Crystal & System & Functional & Remark & E(pre-reaction complex) − E(surface) − E(gas-phase reactant) [eV] \\
\hline
fully dehydroxylated α-quartz SiO2(0001) surface terminated by siloxane bridges & reaction SiH2(NEt2)2 → SiH2(NEt2)* + NEt2* (dissociative adsorption), 1.44 nm² cell & rev-vdW-DF2//r2SCAN+rVV10 & not checked against measurements & -0.55 \\